compound & space group & method & computed band gap with spin-orbit coupling [eV] \\
\hline
RaRe2O6 & Cmmm & HSE06 & 0.00 \\
Au7Sn3 & C2/m & r²SCAN & 0.00 \\
hexagonal Lu5Sn3O & P63/mcm & r²SCAN & 0.00 \\
BaAuSb & P-6m2 & HSE06 & 0.00 \\
TiNbZnSn & Pmmm & r²SCAN & 0.00 \\
monoclinic BiTeO4 & C2/c & HSE06 & 0.00 \\
tetragonal Ca2Pd3PtGe4 & P-4m2 & r²SCAN & 0.00 \\
buckhornite (Pb2BiAuTe2S3) & - & HSE06 & 0.00 \\
orthorhombic Y5NiSb2 & Pnma & r²SCAN+rVV10 & 0.00 \\
trigonal CaZn2Bi2 & P-3m1 & HSE06 & 0.00 \\
tetragonal La2Ni4BiSb3 & P-4m2 & HSE06 & 0.00 \\
tetragonal SrZrPt & P4/nmm & r²SCAN & 0.00 \\
tetragonal Cu2NiGeTe4 & I-42m & r²SCAN+rVV10 & 0.00 \\
monoclinic Tl3Cu2CrF9 & C2/m & r²SCAN+U & 0.00 \\
monoclinic Ba4PbTeBr2 & P2/m & HSE06 & 0.00 \\
ZrTe & P4/nmm & HSE06 & 0.00 \\